Computed values

compound; symmetry; case; theory; remark; result
α-Al2O3; R-3c; Ta on Al's site, charge +2, atom: Al with 6 O at 1.81 to 2.07 Å, 2.8 Å from the defect; r²SCAN ΔSCF; such values missed their lab check, which had only other elements; "Al 2p binding energy shift with respect to the pristine bulk 1.09 eV; initial-state contribution to the Al 2p core-level shift relative to the perfect crystal 1.12 eV; screening contribution to the Al 2p binding-energy shift with respect to the pristine crystal -0.03 eV"
2H-AlN; -; nearest-neighbor S_{N}–O_{N} pair, charge 0, atom: Al with 1 O at 1.88 Å, 2 N at 1.93 to 1.94 Å, 1 S at 2.37 Å and 1 Al at 2.54 Å, 1.9 Å from the defect; PBEsol ΔSCF on r²SCAN geometries; such values missed their lab check, which had only other elements; Al 2p binding energy shift with respect to the pristine bulk -0.58 eV